Computed values

| Compound | Space group | Functional | Remark | Result |
|---|---|---|---|---|
| CdGaON | Pca2_1 | r²SCAN | signs depend on the cell's orientation | e15 -0.35 C m⁻²; e24 -0.40 C m⁻²; e31 -0.58 C m⁻²; e32 -0.70 C m⁻²; e33 1.39 C m⁻² |
| ZnSc2Se4 | Fd-3m | r²SCAN | - | mean LO phonon frequency ωLO 33 meV |